PtSSe/SnS2 heterobilayer (PtSSe on top, ordered Se-Pt-S from the bottom) under interlayer sliding from AbC AbC to AbC BcA stacking, atomic planes listed from the bottom, A/B/C for anions, layers strained to share one in-plane unit cell by rev-vdW-DF2 (remark: not checked against measurements) → in-plane lattice constant 3.651 Å, electrostatic potential step change (top − bottom, in vacuum) 81.9 mV, switchable 2D sheet polarization (half the size of the change in dipole per area normal to the plane) 0.362 pC/m